* Ta3Mn3BeSi2 (P-62m): r2SCAN E_form -0.44 eV atom⁻¹
* AgCoP2Se6 (No. 163): an optimally tuned hybrid (PBE-based, with a spin-orbit correction) calculated difference between the minimum direct gap and the fundamental gap with the optimally tuned hybrid functional 0.08 eV
* Li9Mg3Ir4 (No. 221): r2SCAN V/N 13.6 Å3/atom
* RbTi(CO3)2 (R-3m): r²SCAN+rVV10 V/N 12.5 Å3/atom
* Rh3Ga (No. 59): PBE E_form -0.28 eV atom⁻¹
* Rb2NaAlBr6 (No. 225): HSE06 V/N 32.0 Å3/atom
* BaSnWO6 (No. 182): HSE06 calculated bandgap energy 3.88 eV
* Nb4O5 (No. 65), no spin: r2SCAN E_form -2.39 eV atom⁻¹
* GdIr2 (P63/mmc): r2SCAN rigidity modulus 86 GPa, modulus of elasticity 227 GPa
* VFeB2 (No. 26): r2SCAN V/N 8.6 Å3/atom
* VMoN2 (P63/mmc): r2SCAN magnetic moment 0.00 μ_B/atom
* gamma-anhydrous calcium sulfate (No. 180): r2SCAN rigidity modulus 37 GPa, modulus of elasticity 94 GPa [expt.: CaSO4 (anhydrite, Cmcm): shear modulus = 29.1 GPa, Young's modulus = 87 GPa]